O8 Si1 Zr3 in P-43m, no. 215, temperature: 300, grain: 20, mass of: Zr, mass: 47.9 by Boltzmann equation in r2SCAN, with Zr's mass set to 47.9 => wave-like tunneling fraction of the lattice thermal conductivity at 300 K from the Boltzmann transport equation in r2SCAN with the mass of one element altered 6.66 %, four-phonon contribution to the total scattering rate of heat-carrying phonons at 300 K with one element's mass modified (BTE, r2SCAN) 6.0 %, phonon mean free path at 50% cumulative lattice thermal conductivity at 300 K (BTE, r2SCAN, one element's mass changed) 14.8 nm, κ_L along a at 300 K (BTE, r2SCAN, one element's mass modified) 8.32 W/(m K), κ_L along b at 300 K (r2SCAN, phonon BTE, modified mass for one element) 8.32 W/(m K), lattice thermal conductivity along the c axis at 300 K (BTE, r2SCAN, one element's mass modified) 8.32 W/(m K)
ordered Mg0.5Hg0.5Te in I-42d, no. 122, temperature: 300, mass of: Mg, mass: 200.6 by Boltzmann equation in r2SCAN+rVV10, with Mg's mass set to 200.6 => wave-like tunneling fraction of the lattice thermal conductivity at 300 K from the Boltzmann transport equation in r2SCAN with the mass of one element altered 9.20 %, four-phonon contribution to the total scattering rate of heat-carrying phonons at 300 K with one element's mass modified (BTE, r2SCAN) 40.2 %, phonon mean free path at 50% cumulative lattice thermal conductivity at 300 K (BTE, r2SCAN, one element's mass changed) 23.6 nm, κ_L along a at 300 K (BTE, r2SCAN, one element's mass modified) 0.92 W/(m K), κ_L along b at 300 K (r2SCAN, phonon BTE, modified mass for one element) 0.92 W/(m K), lattice thermal conductivity along the c axis at 300 K (BTE, r2SCAN, one element's mass modified) 0.97 W/(m K)
La2 Sr1 Te4 in I-42d, no. 122, temperature: 300, mass of: Sr, mass: 138.9 by Boltzmann equation in r2SCAN, with Sr's mass set to 138.9 => wave-like tunneling fraction of the lattice thermal conductivity at 300 K from the Boltzmann transport equation in r2SCAN with the mass of one element altered 18.59 %, four-phonon contribution to the total scattering rate of heat-carrying phonons at 300 K with one element's mass modified (BTE, r2SCAN) 9.4 %, phonon mean free path at 50% cumulative lattice thermal conductivity at 300 K (BTE, r2SCAN, one element's mass changed) 8.2 nm, κ_L along a at 300 K (BTE, r2SCAN, one element's mass modified) 1.01 W/(m K), κ_L along b at 300 K (r2SCAN, phonon BTE, modified mass for one element) 1.01 W/(m K), lattice thermal conductivity along the c axis at 300 K (BTE, r2SCAN, one element's mass modified) 1.01 W/(m K)
Al1 K1 Te2 in I4/mcm, no. 140, temperature: 300, mass of: K, mass: 85.5 by Boltzmann equation in r2SCAN+rVV10, with K's mass set to 85.5 => wave-like tunneling fraction of the lattice thermal conductivity at 300 K from the Boltzmann transport equation in r2SCAN with the mass of one element altered 3.71 %, four-phonon contribution to the total scattering rate of heat-carrying phonons at 300 K with one element's mass modified (BTE, r2SCAN) 22.2 %, phonon mean free path at 50% cumulative lattice thermal conductivity at 300 K (BTE, r2SCAN, one element's mass changed) 10.1 nm, κ_L along a at 300 K (BTE, r2SCAN, one element's mass modified) 1.08 W/(m K), κ_L along b at 300 K (r2SCAN, phonon BTE, modified mass for one element) 1.08 W/(m K), lattice thermal conductivity along the c axis at 300 K (BTE, r2SCAN, one element's mass modified) 3.75 W/(m K)
Mg3 N4 W1 in Pmn21, no. 31, temperature: 300, mass of: W, mass: 24.3 by Boltzmann equation in r2SCAN, with W's mass set to 24.3 => wave-like tunneling fraction of the lattice thermal conductivity at 300 K from the Boltzmann transport equation in r2SCAN with the mass of one element altered 1.00 %, four-phonon contribution to the total scattering rate of heat-carrying phonons at 300 K with one element's mass modified (BTE, r2SCAN) 3.0 %, phonon mean free path at 50% cumulative lattice thermal conductivity at 300 K (BTE, r2SCAN, one element's mass changed) 136.8 nm, κ_L along a at 300 K (BTE, r2SCAN, one element's mass modified) 44.37 W/(m K), κ_L along b at 300 K (r2SCAN, phonon BTE, modified mass for one element) 40.05 W/(m K), lattice thermal conductivity along the c axis at 300 K (BTE, r2SCAN, one element's mass modified) 47.23 W/(m K)
indium(II) telluride (InTe) in P63/mmc, no. 194, temperature: 300, mass of: In, mass: 27.0 by Boltzmann equation in r2SCAN+rVV10, with In's mass set to 27 => wave-like tunneling fraction of the lattice thermal conductivity at 300 K from the Boltzmann transport equation in r2SCAN with the mass of one element altered 0.00 %, four-phonon contribution to the total scattering rate of heat-carrying phonons at 300 K with one element's mass modified (BTE, r2SCAN) 18.0 %, phonon mean free path at 50% cumulative lattice thermal conductivity at 300 K (BTE, r2SCAN, one element's mass changed) 70.2 nm, κ_L along a at 300 K (BTE, r2SCAN, one element's mass modified) 12.10 W/(m K), κ_L along b at 300 K (r2SCAN, phonon BTE, modified mass for one element) 12.10 W/(m K), lattice thermal conductivity along the c axis at 300 K (BTE, r2SCAN, one element's mass modified) 1.60 W/(m K)
Hg1 Sn1 Te4 Tl2 in I-42m, no. 121, temperature: 300, mass of: Tl, mass: 85.5 by Boltzmann equation in r2SCAN+rVV10, with Tl's mass set to 85.5 => wave-like tunneling fraction of the lattice thermal conductivity at 300 K from the Boltzmann transport equation in r2SCAN with the mass of one element altered 24.73 %, four-phonon contribution to the total scattering rate of heat-carrying phonons at 300 K with one element's mass modified (BTE, r2SCAN) 24.1 %, phonon mean free path at 50% cumulative lattice thermal conductivity at 300 K (BTE, r2SCAN, one element's mass changed) 8.5 nm, κ_L along a at 300 K (BTE, r2SCAN, one element's mass modified) 0.32 W/(m K), κ_L along b at 300 K (r2SCAN, phonon BTE, modified mass for one element) 0.32 W/(m K), lattice thermal conductivity along the c axis at 300 K (BTE, r2SCAN, one element's mass modified) 0.53 W/(m K)
sodium orthoplumbate (Na4PbO4) in P-1, no. 2, temperature: 300, mass of: Pb, mass: 23.0 by Boltzmann equation in r2SCAN, with Pb's mass set to 23 => wave-like tunneling fraction of the lattice thermal conductivity at 300 K from the Boltzmann transport equation in r2SCAN with the mass of one element altered 18.30 %, four-phonon contribution to the total scattering rate of heat-carrying phonons at 300 K with one element's mass modified (BTE, r2SCAN) 12.5 %, phonon mean free path at 50% cumulative lattice thermal conductivity at 300 K (BTE, r2SCAN, one element's mass changed) 14.8 nm, κ_L along a at 300 K (BTE, r2SCAN, one element's mass modified) 3.01 W/(m K), κ_L along b at 300 K (r2SCAN, phonon BTE, modified mass for one element) 3.19 W/(m K), lattice thermal conductivity along the c axis at 300 K (BTE, r2SCAN, one element's mass modified) 3.01 W/(m K)
calcium metagermanate (CaGeO3) in C2/c, no. 15, temperature: 300, mass of: Ge, mass: 28.1 by Boltzmann equation in r2SCAN, with Ge's mass set to 28.1 => wave-like tunneling fraction of the lattice thermal conductivity at 300 K from the Boltzmann transport equation in r2SCAN with the mass of one element altered 10.70 %, four-phonon contribution to the total scattering rate of heat-carrying phonons at 300 K with one element's mass modified (BTE, r2SCAN) 9.0 %, phonon mean free path at 50% cumulative lattice thermal conductivity at 300 K (BTE, r2SCAN, one element's mass changed) 16.1 nm, κ_L along a at 300 K (BTE, r2SCAN, one element's mass modified) 4.79 W/(m K), κ_L along b at 300 K (r2SCAN, phonon BTE, modified mass for one element) 4.07 W/(m K), lattice thermal conductivity along the c axis at 300 K (BTE, r2SCAN, one element's mass modified) 6.61 W/(m K)
Li2 Se3 Sn1 in Cc, no. 9, temperature: 300, mass of: Li, mass: 39.1 by Boltzmann equation in r2SCAN, with Li's mass set to 39.1 => wave-like tunneling fraction of the lattice thermal conductivity at 300 K from the Boltzmann transport equation in r2SCAN with the mass of one element altered 6.16 %, four-phonon contribution to the total scattering rate of heat-carrying phonons at 300 K with one element's mass modified (BTE, r2SCAN) 14.5 %, phonon mean free path at 50% cumulative lattice thermal conductivity at 300 K (BTE, r2SCAN, one element's mass changed) 45.3 nm, κ_L along a at 300 K (BTE, r2SCAN, one element's mass modified) 1.88 W/(m K), κ_L along b at 300 K (r2SCAN, phonon BTE, modified mass for one element) 1.73 W/(m K), lattice thermal conductivity along the c axis at 300 K (BTE, r2SCAN, one element's mass modified) 2.52 W/(m K)
Al2 S2 Se2 Zn1 in C2, no. 5, temperature: 300, mass of: S, mass: 79.0 by Boltzmann equation in r2SCAN+rVV10, with S's mass set to 79 => wave-like tunneling fraction of the lattice thermal conductivity at 300 K from the Boltzmann transport equation in r2SCAN with the mass of one element altered 1.00 %, four-phonon contribution to the total scattering rate of heat-carrying phonons at 300 K with one element's mass modified (BTE, r2SCAN) 7.0 %, phonon mean free path at 50% cumulative lattice thermal conductivity at 300 K (BTE, r2SCAN, one element's mass changed) 113.5 nm, κ_L along a at 300 K (BTE, r2SCAN, one element's mass modified) 10.04 W/(m K), κ_L along b at 300 K (r2SCAN, phonon BTE, modified mass for one element) 11.73 W/(m K), lattice thermal conductivity along the c axis at 300 K (BTE, r2SCAN, one element's mass modified) 9.65 W/(m K)
Al1 Cd1 Sb1 Te1 in Pmn21, no. 31, temperature: 300, mass of: Al, mass: 120.0 by Boltzmann equation in r2SCAN, with Al's mass set to 120 => wave-like tunneling fraction of the lattice thermal conductivity at 300 K from the Boltzmann transport equation in r2SCAN with the mass of one element altered 1.23 %, four-phonon contribution to the total scattering rate of heat-carrying phonons at 300 K with one element's mass modified (BTE, r2SCAN) 14.4 %, phonon mean free path at 50% cumulative lattice thermal conductivity at 300 K (BTE, r2SCAN, one element's mass changed) 188.3 nm, κ_L along a at 300 K (BTE, r2SCAN, one element's mass modified) 6.68 W/(m K), κ_L along b at 300 K (r2SCAN, phonon BTE, modified mass for one element) 4.60 W/(m K), lattice thermal conductivity along the c axis at 300 K (BTE, r2SCAN, one element's mass modified) 6.01 W/(m K)
chalcopyrite magnesium silicon arsenide, temperature: 300, mass of: Mg, mass: 9.0 by Boltzmann equation in r2SCAN+rVV10, with Mg's mass set to 9 => wave-like tunneling fraction of the lattice thermal conductivity at 300 K from the Boltzmann transport equation in r2SCAN with the mass of one element altered 0.85 %, four-phonon contribution to the total scattering rate of heat-carrying phonons at 300 K with one element's mass modified (BTE, r2SCAN) 10.3 %, phonon mean free path at 50% cumulative lattice thermal conductivity at 300 K (BTE, r2SCAN, one element's mass changed) 143.0 nm, κ_L along a at 300 K (BTE, r2SCAN, one element's mass modified) 22.70 W/(m K), κ_L along b at 300 K (r2SCAN, phonon BTE, modified mass for one element) 22.70 W/(m K), lattice thermal conductivity along the c axis at 300 K (BTE, r2SCAN, one element's mass modified) 24.29 W/(m K)
Be1 Cd1 Ge2 P4 in I-4, no. 82, temperature: 300, mass of: Be, mass: 111.0 by Boltzmann equation in r2SCAN, with Be's mass set to 111 => wave-like tunneling fraction of the lattice thermal conductivity at 300 K from the Boltzmann transport equation in r2SCAN with the mass of one element altered 0.36 %, four-phonon contribution to the total scattering rate of heat-carrying phonons at 300 K with one element's mass modified (BTE, r2SCAN) 7.4 %, phonon mean free path at 50% cumulative lattice thermal conductivity at 300 K (BTE, r2SCAN, one element's mass changed) 247.8 nm, κ_L along a at 300 K (BTE, r2SCAN, one element's mass modified) 19.28 W/(m K), κ_L along b at 300 K (r2SCAN, phonon BTE, modified mass for one element) 19.28 W/(m K), lattice thermal conductivity along the c axis at 300 K (BTE, r2SCAN, one element's mass modified) 17.53 W/(m K)
stannite AZTS, temperature: 300, grain: 20, mass of: Ag, mass: 63.5 by Boltzmann equation in r2SCAN, with Ag's mass set to 63.5 => wave-like tunneling fraction of the lattice thermal conductivity at 300 K from the Boltzmann transport equation in r2SCAN with the mass of one element altered 10.69 %, four-phonon contribution to the total scattering rate of heat-carrying phonons at 300 K with one element's mass modified (BTE, r2SCAN) 34.3 %, phonon mean free path at 50% cumulative lattice thermal conductivity at 300 K (BTE, r2SCAN, one element's mass changed) 14.4 nm, κ_L along a at 300 K (BTE, r2SCAN, one element's mass modified) 1.70 W/(m K), κ_L along b at 300 K (r2SCAN, phonon BTE, modified mass for one element) 1.70 W/(m K), lattice thermal conductivity along the c axis at 300 K (BTE, r2SCAN, one element's mass modified) 1.15 W/(m K)
As1 Ge1 P1 Zn1 in Cc, no. 9, temperature: 300, mass of: As, mass: 31.0 by Boltzmann equation in r2SCAN, with As's mass set to 31 => wave-like tunneling fraction of the lattice thermal conductivity at 300 K from the Boltzmann transport equation in r2SCAN with the mass of one element altered 0.42 %, four-phonon contribution to the total scattering rate of heat-carrying phonons at 300 K with one element's mass modified (BTE, r2SCAN) 10.4 %, phonon mean free path at 50% cumulative lattice thermal conductivity at 300 K (BTE, r2SCAN, one element's mass changed) 420.9 nm, κ_L along a at 300 K (BTE, r2SCAN, one element's mass modified) 33.93 W/(m K), κ_L along b at 300 K (r2SCAN, phonon BTE, modified mass for one element) 33.09 W/(m K), lattice thermal conductivity along the c axis at 300 K (BTE, r2SCAN, one element's mass modified) 35.14 W/(m K)